Mo on In's site in bixbyite In2O3 in Ia-3 (C2-symmetric In site, charge +2, 1 unpaired electron) was studied in r²SCAN, where its nearest-neighbor Mo–O distance (2 O atoms) equals 1.89 angstrom, its spring constant along the Mo–O axis for each of the 2 nearest O atoms equals 11.0 eV/Å², its molybdenum–oxygen separation for the 3rd to 4th closest neighbouring oxygen atoms equals 1.94 angstrom, its k_stretch(Mo–O) for the 3rd–4th nearest O equals 10.9 eV/Å², its molybdenum–oxygen separation for the 5th to 6th closest neighbouring oxygen atoms equals 2.19 angstrom and its bond-stretching force constant k between Mo and its 5th through 6th closest O atoms equals 1.4 eV/Å².